Formula	Symmetry	Case	Theory	Remark	Result
MoSi2	I4/mmm	Ti diffusing by the vacancy mechanism, Mo-site substitutional–vacancy pair, vacancy also on the Mo site	optB86b-vdW on r2SCAN geometries	not checked against measurements; may not be converged with the cell's size; a structure wasn't relaxed in its final electronic state	impurity–vacancy binding energy (positive if attractive) 0.05 eV
a-HfO2 (6.7 OH/nm²)	-	reaction GeH4 → GeH3* + H* (with the H going to the surface's O), 1.19 nm² supercell, gas pressure 10 Pa	transition-state theory on rev-vdW-DF2//r2SCAN+rVV10	this method missed its lab check on sticking probabilities; one patch of a glass that a learned potential made; other bonds change too; with estimated vibrations	log10 of the rate constant from the adsorbed state in s⁻¹ at 250 °C 2.6
reaction NbH3(Cp)* → NbH2(Cp)* + H* on Si-terminated NbSi2(10-12)	-	-	harmonic transition-state theory on rev-vdW-DF2	this method missed its lab check on barriers; the surface itself rearranges	log10 k_fwd (s⁻¹) at 200 °C 10.4; log10 k_fwd (s⁻¹) at 300 °C 10.9; log10 k_fwd (s⁻¹) at 400 °C 11.3; log₁₀(k_−1/s⁻¹), reverse step, per site with θ = 1 for each reacting adsorbate, T = 300 °C 5.7
gas-phase reaction CH3N(CH3)CHO → CH3N(CH3)CO + H	-	-	r2SCAN-D4//PBE0-D3(BJ)	not checked against measurements	reaction enthalpy at 298 K 378.7 kJ/mol